Computed values

Calculations on randomly placed interstitial N atoms in Co [P63/mmc] (3.1 per 100 lattice sites, begun with parallel moments, atoms at rest, averaged over directions) with PBEsol + Kubo-Greenwood (remark: not checked against measurements) yield a residual resistivity ρ_↑ of the spin channel parallel to the initial magnetic moments of 58 μΩ·cm and a spin-resolved residual resistivity for spin opposite to the starting magnetization of 48 μΩ·cm.